Within r²SCAN, BaPd4SnAs2 [#123] is found to have a real relative permittivity (n² − k²) at 633 nm of -6.4 and an ε2 at 633 nm of 9.5. Within r2SCAN+rVV10, Sr2CaGeN [#123] is found to have a real relative permittivity (n² − k²) at 633 nm of 4.4 and an ε2 at 633 nm of 1.7.